DFT results

formula	system	functional	remark	nuclear quadrupole coupling constant C_Q of ¹⁷O [MHz]	EFG asymmetry parameter η
amorphous InGaZnO4	O atom (bonded to 2 Ga and 1 Zn; 3.03 Å from the defect) at an O vacancy (charge 0; the missing O was bonded to 1 In, 2 Ga and 1 Zn; nearest metals Ga at 1.5 Å, Ga at 1.7 Å, Zn at 2.2 Å, In at 2.4 Å and Ga at 3.5 Å)	DFT-r2SCAN	such values missed their lab check; a learned potential made the glass	5.97	0.61